Computed values

r²SCAN run on a-InGaZnO (In:Ga:Zn = 4:2:3), Zn atom (neighbours O at 1.97, 1.98, 2.00 and 2.16 Å; nearest metal Zn at 2.83 Å; 2.3 Å from the defect) at an O vacancy (charge +2; the missing O was bonded to 2 In and 2 Zn; nearest metals Zn at 2.3 Å, In at 2.5 Å, Zn at 2.6 Å, In at 3.1 Å and In at 3.3 Å) (remark: not checked against measurements; a learned potential made the glass; without the cell's charged background, about 0.2 eV higher per unit of positive charge; with the core hole its sign may differ) finished: initial-state Zn 1s core-level binding energy shift relative to the Zn average in the defect-free film = 0.24 eV, initial-state contribution to the Zn 1s binding energy shift, referenced to the same atom with no defect present = 0.46 eV
r2SCAN+rVV10//rev-vdW-DF2 run on Ti(CH3NCH2)* ⟶ Ti* + CH3NCH2* dissociation on the Al-terminated (110) facet of Al3Ti (remark: this method puts whole depositions too far uphill) finished: reaction energy at infinite separation of the adsorbed species = 1.27 eV
rev-vdW-DF2 run on molybdenum (111) substrate carrying an adsorbed layer of atomic carbon, A = 1.2 nm² finished: adsorbate formation energy averaged over the layer, 0.8 nm⁻², with chemical potentials set by CH4(g) and H2(g) = 1.15 eV
B3LYP-D4/C-PCM with 12 explicit outer waters run on aqueous [YF2(H2O)6]⁺, dodecahedral, singlet finished: d_avg(Y–F) = 2.208 Å, average Y–OH₂ bond length = 2.461 Å, number of hydrogen bonds accepted from the solute by outer-shell water molecules = 12, H-bond count with outer waters (solute as acceptor) = 7